{"compound": "uncovered, distorted (100) face of TaN in its cubic phase", "system": "Si atom (in SiH; bonded to H, and to N and 2 Ta of the surface) of reacted SiH3 (split into SiH (on N and Ta) and 2 × H (on Ta)), areal coverage of 0.65 per square nanometer", "method": "RPBE ΔSCF on r²SCAN+rVV10 geometries", "remark": "not checked against measurements; the thin slab distorts; the surface is metastable, as it has a lower form; the slab is probably too thin, so it may be 0.4 eV off; other products may be lower", "work-function-corrected Si 2p3/2 binding energy shift vs. Si with 4 bonded H neighbours in SiH4 vapour (Φ of the adsorbate-free surface added) [eV]": -4.25}
{"compound": "gold dialuminide", "space_group": "Fm-3m", "system": "freestanding nanowire (growth direction [110], diameter 0.47 nm), periodic Al3Au cell of 4 atoms, current parallel to the wire, at 300 K", "method": "PBEsol on rescaled r²SCAN geometries", "remark": "not checked against measurements; partly reconstructed from the ideal cut", "ballistic-limit conductance (chemical potential shift Δμ = -0.2 eV) [G₀]": 3.51, "ballistic-limit conductance (chemical potential shift Δμ = -0.1 eV) [G₀]": 3.21, "ballistic-limit conductance (chemical potential shift Δμ = +0.1 eV) [G₀]": 2.95, "ballistic-limit conductance (chemical potential shift Δμ = +0.2 eV) [G₀]": 2.33}
{"compound": "bare β-Ga2O3(010)", "system": "surface Ga atom (bonded to 3 O, and to Cl of the adsorbate; 0.1 Å above the adsorbate-free surface's top heavy atom; one of 2 alike) beside the adsorbed product of the step TiCl4 → TiCl3* + Cl*, coverage 0.73 per nm²", "method": "HSE06 ΔSCF on r²SCAN+rVV10 geometries", "remark": "its lab check passed, but had no case like this; the surface is metastable, as it has a lower form; the product may have lower forms", "Ga 2p3/2 binding energy shift relative to the substrate peak [eV]": 0.07}
{"compound": "α-quartz SiO2", "space_group": "P3221", "system": "Ge on Si's site next to Sn on Si's site, net spin 1 μB at charge -1 and 0 μB at charge -2", "method": "DD-r²SCAN + one-dimensional multiphonon theory with HSE06 coupling", "remark": "the same atoms are lower as another defect; the repulsion is overstated; such values missed their lab check badly, and real capture can be far faster", "electron capture cross section by direct multiphonon emission at room temperature for the defect in charge state -1 [cm²]": 8.6e-19}
{"compound": "an O vacancy with added Cl near the interface of SiO2 on Si0.75Ge0.25(001) strained to Si", "system": "0.3 Å into the Si0.75Ge0.25 from interface 1", "method": "HSE", "remark": "one site in one model", "M_tot (spin) for charge state -1 [Bohr magnetons]": 0.00, "nearest-neighbor distance of the Cl atom, to Si, charge state -1 [Å]": 2.210, "q_IAO(Cl), charge state -1 [e]": -0.39}
{"compound": "a Ge vacancy near the interface of GeO2 on Ge(001)", "system": "0.1 Å into the amorphous GeO2 from interface 2, at a site bonded to 1 Ge + 3 O", "method": "HSE", "remark": "one site in one model; one charge is only metastable; includes a wider rearrangement of the stack; the carrier is trapped on other atoms nearby; not converged with the cell's size; this method missed its lab check", "(+2/+1) charge transition level above the Ge VBM [eV]": -0.22, "separation of the Ge conduction-band bottom from the +2/+1 charge-state transition level, E_CBM − ε [eV]": 0.89, "(+2/+1) charge transition level above the a-GeO2 VBM [eV]": 2.95, "E_C − E_t (+2/+1, a-GeO2) [eV]": 2.24, "(+1/0) charge transition level above the Ge VBM [eV]": -0.86, "separation of the Ge conduction-band bottom from the +1/0 charge-state transition level, E_CBM − ε [eV]": 1.52}
{"compound": "w-aluminium nitride", "system": "vacancy–Ca defect pair (Vac_N–Ca_Al), net magnetization 1 μB (q = +1), 0 μB (q = 0)", "method": "DD-r²SCAN", "remark": "such values missed their lab check", "emission linewidth at 0 K for electron capture by the +1 charge state [eV]": 0.50, "emission FWHM at 0 K for hole capture in charge state 0 [eV]": 0.52}
{"compound": "gaseous Cu(nacnac)(PF3)⁺", "system": "doublet, cation of: (N,N'-dimethyl-2,4-pentanediiminato)(trifluorophosphine)copper", "method": "ωB97X-D3(BJ)", "Hirshfeld charge q(Cu) [e]": 0.36, "Hirshfeld charge on the N,N'-dimethyl-2,4-pentanediiminato ligand [e]": 0.51, "Hirshfeld charge on coordinated phosphorus trifluoride [e]": 0.12, "Hirshfeld spin population on the Cu atom": 0.03, "Hirshfeld spin population on the N,N'-dimethyl-2,4-pentanediiminato ligand": 0.97, "Hirshfeld spin density on the trifluorophosphine ligand": 0.00}
{"compound": "tetragonal lead(II) titanate", "space_group": "P4mm", "system": "interstitial Mo", "method": "r²SCAN with HSE06 band edges", "remark": "a lower state may be missing; less sure for a partly filled d or f shell; the host's gap is unsure", "(+2/+1) double donor level above the valence band [eV]": 1.94, "(+2/+1) double donor level below the conduction band [eV]": 1.11, "(+1/0) donor level above the valence band [eV]": 2.21, "(+1/0) donor level below the conduction band [eV]": 0.85}
{"compound": "RhSi", "space_group": "Pnma", "system": "Pd migration by the vacancy mechanism, on Si's site, paired with a vacancy of Si, axes b < a < c", "method": "optB86b-vdW on r²SCAN geometries", "remark": "not checked against measurements; activation energies built on it missed their lab check", "E_m along [010] [eV]": 0.60, "E_m (3D), upper bound [eV]": 1.80, "highest transition-state energy among the impurity hops, referenced to the ground-state impurity–vacancy complex [eV]": 0.05}
{"compound": "one Au adatom at the triangular-microfaceted B step of the Zn(0001) surface", "method": "r²SCAN+rVV10", "remark": "this method missed its lab check on metal adatoms; the adatom is metastable, as it's lower once it enters or rearranges the surface", "E_ad at the lower side of the step edge (isolated-atom reference, negative = stable) [eV]": -3.746}
{"compound": "O interstitial near the amorphous Al2O3/amorphous InGaZnO4 interface", "system": "z = 0.9 Å into a-Al2O3 (z = 0 at interface 2), nearest bonded atoms 2 O at q = +2 and 3 Al at q = -2", "method": "TASK", "remark": "one site in one model; not converged with the cell's size; the same calculation in HSE06 missed its lab check", "(0/-2) charge transition level above the a-InGaZnO4 VBM [eV]": 1.08}
{"compound": "reaction Cu(hfac)(cod)* → Cu(cyclo[CH2CH2CHCHCH2CHCHCH])(hfac)* + H* on Al/Cu-terminated θ-CuAl2(101)", "system": "cod: 1,5-cyclooctadiene, hfac: hexafluoroacetylacetonate", "method": "r²SCAN+rVV10//rev-vdW-DF2", "remark": "the same calculation in rev-vdW-DF2 missed its lab check; it probably has a faster way to split; further bonds break past the saddle", "barrier height from the adsorbed reactant to the transition state [eV]": 1.38, "transition-state energy relative to the gas-phase reactant [eV]": -1.47}
{"compound": "columbium", "space_group": "Im-3m", "system": "Ta_Nb + O_i defect complex, 108-site supercell, pair separation 5.07 Å, 1 common host neighbor, O coordinated by 6 Nb", "method": "r²SCAN", "closest O-Nb contact [Å]": 2.05}
{"compound": "otherwise H-covered Ge(001)-2×1", "system": "reaction C3H7* → H* + C3H6(g) (β-hydride elimination; the group's β H atom goes to the Ge atom that bore the alkyl) at the two atoms of one dimer (Ge-C3H7 and Ge-H), 2.56 nm² cell", "method": "HSE06-D3(BJ)//r²SCAN+rVV10 with a CCSD(T) cluster correction", "remark": "not checked against measurements", "reaction energy to the separated products [eV]": 1.49, "ΔE_r to the adsorbed product state, prior to desorption [eV]": 1.18, "desorption energy E_des (gaseous product) [eV]": 0.30}
{"compound": "In-Ga-Zn oxide (amorphous, 3:1:2 metal atomic ratio)", "system": "O atom (neighbours Ga at 1.87 Å (which has 4 O), Zn at 1.97 Å (4 O), In at 2.13 Å (5 O)), quenched structure 5, no defects, broadening of 1 eV, energy axis shifted so the ZnO peak matches experiment", "method": "r²SCAN with half a core hole", "remark": "not checked against measurements; a learned potential made the glass", "O K-edge XAS peak cross-section (1st of 3 peaks) [Mb]": 1.03, "σ_peak (O K-edge, 2nd of 3 peaks) [Mb]": 1.05, "oxygen K-edge X-ray absorption cross section at peak 3 of 3 [Mb]": 0.49}
{"compound": "interstitial O near the interface of amorphous HfO2 on amorphous InGaZnO4", "system": "3.2 Å into the amorphous HfO2 from interface 2, bonded to 1 Hf + 1 O at charge +2, bonded to 1 Ga + 2 In + 1 Zn at charge -2", "method": "HSE", "remark": "one site in one model; a metastable level; the glass itself may hold the carrier; the defect moves or rebonds away from this site; not converged with the cell's size; its depth differs with its charge; this method missed its lab check", "(-1/-2) charge transition level above the a-InGaZnO4 VBM [eV]": 0.86, "E_C − E_t (-1/-2, a-InGaZnO4) [eV]": 1.76, "(-1/-2) charge transition level above the a-HfO2 VBM [eV]": 0.36, "E_C − E_t (-1/-2, a-HfO2) [eV]": 5.19}
{"compound": "amorphous In-Zn mixed oxide with a molar In-to-Zn ratio of 1:1", "system": "H on metal at an O vacancy holding one H (charge +1)", "method": "LAK on r²SCAN geometries", "remark": "such values missed their lab check, which had only other elements; a learned potential made the glass; some sites aren't minima in HSE06; some sites include a lasting rearrangement of the glass", "magnitude of the ²H NQCC C_Q, 21-site average [MHz]": 0.048, "²H nuclear quadrupole coupling constant C_Q (absolute value, minimum over 21 sites) [MHz]": 0.026, "highest absolute value of C_Q(²H) across 21 sites [MHz]": 0.073, "1σ scatter of absolute ²H C_Q values over 21 sites [MHz]": 0.013, "average absolute quadrupolar coupling constant C_Q of H-2, 5 sites bonded to 2 In [MHz]": 0.054, "mean abs(C_Q) of ²H over 3 sites coordinated by 2 In and 1 Zn [MHz]": 0.042}
{"compound": "otherwise clean InP(111)A-2×2", "system": "reaction H2(g) + Cl* → H* + HCl(g) (exchange with a surface group; the molecule's H atom bonds to the surface group's Cl atom, and the rest of the molecule stays on the surface) at a surface In atom, H bonded to a neighbouring P, A = 1.80 nm² per cell", "method": "r²SCAN+rVV10", "remark": "not checked against measurements", "reaction energy with both reactants and products at infinite separation [eV]": 1.33}
{"compound": "H-covered Ru(0001) (θ = 1 ML, fcc sites)", "system": "Cl atom (bonded to Al; one of 2 alike) of intact adsorbed AlMeCl2, areal coverage of 0.99 per square nanometer", "method": "PBEsol ΔSCF on r²SCAN+rVV10 geometries", "remark": "not checked against measurements", "core-level Cl 2p3/2 binding-energy shift (relative to Cl bonded to Al in gaseous AlMeCl2, after adding the adsorbate-free surface's work function) [eV]": -2.86}
{"compound": "V_O+N near the SiO2/4H-SiC polar-face interfaces", "system": "0.9 Å deep in amorphous SiO2 measured from interface 1, SiO2 on the (0001) Si face of 4H-SiC", "method": "HSE", "remark": "one site in one model", "M_tot (spin) for charge state 0 [Bohr magnetons]": 1, "nearest-neighbor distance of the N atom, to Si, charge state 0 [Å]": 1.691, "q_IAO(N), charge state 0 [e]": -0.78, "largest local magnetic moment by Hirshfeld analysis, on N, charge state 0 [Bohr magnetons]": 0.72}
{"compound": "NH2- and NH-covered beta-phase Si3N4(0001) (6.0 and 6.0 per nm², respectively)", "system": "O atom (bonded to C and Ti; accepting an H bond from N; one of 4 alike) of intact adsorbed Ti(OMe)4, areal coverage of 0.67 per square nanometer", "method": "HSE06 ΔSCF on r²SCAN+rVV10 geometries", "remark": "not checked against measurements", "core-level O 1s binding-energy shift (relative to O bonded to C and Ti in gaseous Ti(OMe)4) [eV]": -1.68}
{"compound": "elementary step cyclo[CH(CH3)CH2N(CH3)2SiHO]* → cyclo[CH(CH3)CH2N(CH3)2SiO]* + H* on the Ni(111) surface", "method": "harmonic transition-state theory on rev-vdW-DF2", "remark": "this method missed its lab check on barriers", "log10 of the forward rate constant in s⁻¹ at 200 °C": 13.0, "log10 of the forward rate constant in s⁻¹ at 300 °C": 13.1, "log10 of the forward rate constant in s⁻¹ at 400 °C": 13.1, "log10 of the reverse rate coefficient in s⁻¹ per surface site at 300 °C, for unit coverages of the reacting species": 10.0}
{"compound": "fluorinated (-111) surface of monoclinic HfO2 with 18.3 F atoms per nm²", "system": "surface Hf atom (bonded to 6 F, and to N of the adsorbate; 0.2 Å below the adsorbate-free surface's top heavy atom) beside intact adsorbed HfCp(NMe2)3, areal coverage of 0.76 per square nanometer", "method": "HSE06 ΔSCF on r²SCAN+rVV10 geometries", "remark": "its lab check passed, but had no case like this; the surface is metastable, as it has a lower form; a bond of the surface opens; less sure, as electrons probably drifted into a level that the hole pulls down; less sure for a transition metal in a compound", "Hf 4f7/2 binding energy shift relative to the substrate peak [eV]": 1.52}
{"compound": "the aqueous cleavage of the Ge-O bond of Ge(OGeH3)(OH)2-OGeH3 (a cluster model of GeO2) by acid hydrolysis with H3O⁺", "system": "3 further explicit waters, etchant at 1 mol/L, associative path", "method": "ωB97M-V/SMD//B3LYP-D4", "remark": "this method missed its lab check; probably too high, as the hydronium must stay beside the bond", "electronic energy change on forming the reactant complex from the isolated reactants [kJ mol⁻¹]": -52.5, "TS1 electronic energy relative to infinitely separated reactants (Ge-O bond forming, H transferring) [kJ mol⁻¹]": -27.5, "electronic energy of intermediate 1 (adduct) referenced to the infinitely separated reactants [kJ mol⁻¹]": -45.5, "TS2 electronic energy (H transfer, vs. free reactants) [kJ mol⁻¹]": -29.1, "electronic energy of the second intermediate (adduct) relative to the isolated reactants [kJ mol⁻¹]": -35.6, "electronic energy of TS3 (Ge-O bond cleavage) relative to the separated reactants [kJ mol⁻¹]": -32.2}
{"compound": "ordered InAs0.25P0.75", "space_group": "P-43m", "system": "Bi incorporated on the P sublattice, atomically ordered alloy, each species in equilibrium with its pure elemental phase", "method": "r²SCAN+rVV10 with HSE06 band edges", "remark": "not checked against measurements", "defect formation energy at mid-gap [eV]": 1.11, "equilibrium charge state for a mid-gap Fermi level [e]": 0.00}
{"compound": "In-Ga-Zn oxide (amorphous, 2:1:3 metal atomic ratio)", "system": "O atom (bonded to 2 Ga and 1 Zn; 3.10 Å from the defect) at interstitial H (charge +1; as a hydroxyl; nearest metals Ga at 2.5 Å, In at 2.5 Å, Ga at 2.8 Å, Zn at 2.9 Å and In at 2.9 Å)", "method": "r²SCAN", "remark": "such values missed their lab check; a learned potential made the glass", "electric quadrupole coupling constant C_Q of the O-17 nucleus [MHz]": 5.88, "asymmetry η_Q of the quadrupole coupling tensor": 0.39}
{"compound": "copper", "space_group": "Fm-3m", "system": "Ge impurity on the (111) surface, non-reconstructed (557) slab, (100)-type close-packed steps, terraces 12.4 Å across, Ge line density 1/(7.6 Å) along the step, vs. Ge substituted for an outermost-layer Cu atom at mid-terrace", "method": "RPBE on rescaled PBEsol geometries", "remark": "not checked against measurements; sensitive to the k-mesh", "E_site (solute replacing Cu at the step edge) [eV]": -0.11, "relative energy of the solute on a first-layer Cu lattice site at the base of the step [eV]": 0.21, "site energy of the solute adsorbed at the step, with a bulk reservoir for the extra copper atom [eV]": 0.10, "site energy as a terrace adatom (extra Cu atom referenced to the bulk) [eV]": 0.80}
{"compound": "OsAl", "space_group": "Pm-3m", "system": "Re incorporated on the Os sublattice, rich limits from the elemental reference phases or the onset of spontaneous vacancy formation, neglecting secondary compound phases", "method": "optB86b-vdW on r²SCAN geometries", "remark": "not checked against measurements", "dissolution energy of Re from bulk Re (Os-rich) [eV]": 0.71, "dissolution energy of Re from bulk Re (Al-rich) [eV]": -0.02}
{"compound": "shorted MIM capacitor with a wurtzite Al0.67Sc0.33N(0001) dielectric and Pt(111) electrodes", "system": "8 cation planes thick, ordered alloy with zigzag chains of the rarer cation, fcc Pt strained to fit the film, single domain, with 1/3 O added for each outermost cation at its top interface, at the bottom electrode", "method": "LDA on r²SCAN+rVV10 geometries", "remark": "the same calculation in r2SCAN+rVV10 missed its lab check; an interface reacted; includes any change in the interface's bonding", "change in electron barrier height on polarisation reversal (pointing away from the electrode minus towards it) [eV]": -0.53}
{"compound": "amorphous In-Ga-Zn oxide (In:Ga:Zn = 4:1:1)", "system": "O atom (bonded to 1 In, 1 Ga and 2 Zn; 3.13 Å from the defect) at an O vacancy (charge 0; the missing O was bonded to 2 In, 1 Ga and 1 Zn; nearest metals Zn at 1.7 Å, Ga at 2.0 Å, In at 2.4 Å, In at 2.6 Å and Ga at 3.2 Å)", "method": "HSE06 on r²SCAN geometries", "remark": "such values missed their lab check; a learned potential made the glass", "electric quadrupole coupling constant C_Q of the O-17 nucleus [MHz]": 2.59}
{"compound": "dititanium nitride", "space_group": "P4_2/mnm", "system": "interstitial Cl, a further low-energy site, Cl surrounded by 6 Ti and 2 N, offset 1.77 Å from the closest undisplaced Ti position", "method": "r²SCAN", "ħω_min of the three Cl normal modes (frozen host) [meV]": 26, "Cl vibrational energy ħω (middle of three modes, frozen host lattice) [meV]": 41, "ħω_max of the three Cl modes (fixed host) [meV]": 59}